Computed values

Crystal & Symmetry & Case & Method & Remark & A_iso(¹⁷⁷Hf) [MHz] & ¹⁷⁷Hf anisotropic hyperfine parameter b (A∥ = a + 2b) [MHz] \\
\hline
o-HfO2 & #29 & pair made of a substitutional N impurity at the O site and a substitutional F impurity at the O site (NO–FO), charge +1, spin 1/2, on the O site with 3 Hf at a mean 2.10 Å and the O site with 3 Hf at a mean 2.10 Å, about C1 symmetry, nucleus: Hf with 6 O at 2.03 to 2.28 Å and 1 N at 2.20 Å, 2.2 Å from the atom with the most spin & PBEsol on HSE06 geometries & the electron may be partly the host's own; the isotropic part lacks core polarization & -17.0 & -0.29 \\